Computed values

[PET-OMat-S (machine-learned potential)] In2AuSn2 (space group P3m1): shear modulus (Hill average) = 7.33 GPa, Young's modulus (Hill average) = 20.79 GPa, elastic constant C11 = 47.92 GPa, elastic constant C12 = 36.67 GPa, elastic constant C13 = 40.26 GPa, elastic constant C33 = 57.53 GPa
[PET-MAD-S 1.6 (machine-learned potential)] ZrLaAs (space group P4/nmm, No. 129): shear modulus (Hill average) = 30.55 GPa, Young's modulus (Hill average) = 78.83 GPa, elastic constant C11 = 103.7 GPa, elastic constant C12 = 73.88 GPa, elastic constant C13 = 35.19 GPa, elastic constant C33 = 84.38 GPa
[PET-OMAD-S (machine-learned potential)] Co3AlGa2 (space group P-3m1): shear modulus (Hill average) = 78.59 GPa, Young's modulus (Hill average) = 206.1 GPa, highest zone-centre vibration of the computed cell = 340.6 cm⁻¹, energy of mixing from CoAl and CoGa in the Pm-3m structure = -3.448 meV/atom, Poisson's ratio (Hill average) = 0.311, longitudinal speed of sound in a polycrystal = 5.860 km/s
[SevenNet-l3i5 (machine-learned potential)] SnCoLa3 (space group Pm-3m, No. 221): shear modulus (Hill average) = 11.79 GPa, Young's modulus (Hill average) = 32.66 GPa, elastic constant C11 = 61.86 GPa, elastic constant C12 = 40.31 GPa, elastic constant C44 = 12.52 GPa, Poisson's ratio (Hill average) = 0.385